Computed values

Q: What does r2SCAN+SOC give for free holes in Ba2SiSe4 (#11)?
A: The Seebeck coefficient at 900 K and a carrier concentration of 1e+18 cm⁻³ is 695 uV/K, the Seebeck coefficient at 900 K and a carrier concentration of 1e+19 cm⁻³ is 496 uV/K, the Seebeck coefficient at 900 K and a carrier concentration of 1e+20 cm⁻³ is 301 uV/K and the Seebeck coefficient at 900 K and a carrier concentration of 1e+21 cm⁻³ is 122 uV/K.

Task: estimate the HSE06+SOC result for free holes in ordered AgIn0.5Al0.5Te2 (#82).
Answer: Seebeck coefficient at 900 K and a carrier concentration of 1e+18 cm⁻³ 630 uV/K, Seebeck coefficient at 900 K and a carrier concentration of 1e+19 cm⁻³ 433 uV/K, Seebeck coefficient at 900 K and a carrier concentration of 1e+20 cm⁻³ 244 uV/K and Seebeck coefficient at 900 K and a carrier concentration of 1e+21 cm⁻³ 94 uV/K